First-principles data

[r2SCAN+rVV10] 0.25 ML O(hcp)/Ru(0001)-(2×2), surface Ru atom (bonded to 9 Ru, and to O of the adsorbate; 1.2 Å below the adsorbate-free surface's top heavy atom) beside reacted N2O (split into N2 (on Ru) and O (on Ru)), surface coverage 0.99 nm⁻² (remark: other products may be lower): d_min(Ru–Ru) = 2.59 Å, longest Ru-Ru bond distance = 2.75 Å, length of the Ru-O bond to the adsorbed species = 1.96 Å